Calculations on In3Al3As5Sb in Cm with GGA-PBEsol yield an atomic volume of 26.3 Å3/atom. Calculations on delafossite CuFeO2 in R-3m with PET-OMat-S (machine-learned potential) yield a lowest Γ-point phonon frequency excluding acoustic modes (imaginary reported as negative) of 119.6 cm-1. Calculations on HfAu2CuZn2 in C2/m with GGA-PBEsol yield a DOS within ~0.4 eV of E_F of 0.472 states/eV per atom and a maximum zone-centre phonon frequency ω_max of the modelled cell of 203.2 cm-1. Calculations on ZnVF6 in R-3m with r2SCAN-L yield a calculated band gap of 0.49 eV. With HSE, we obtain for Cs2AuCdI in P4/nmm (at p = 4 GPa) (remark: doubtful) a DOS within ~0.2 eV of E_F of 0.210 states/eV per atom. With v2-sregTM, we obtain for InGa2AlSb4 in P-42m (+2% biaxial (001) strain at constant perpendicular cell length) (remark: doubtful: the gap is so narrow that the bands may be crossed or inverted) a calculated minimum direct band gap of 0.140 eV. With r²SCAN, we obtain for SrCaBi2B2S8 in Cm (remark: doubtful: two programs disagree under PBEsol) an atomic volume of 24.6 Å3/atom. Calculations on half-Heusler LuPtBi with SCAN yield an atomic volume of 23.6 Å3/atom.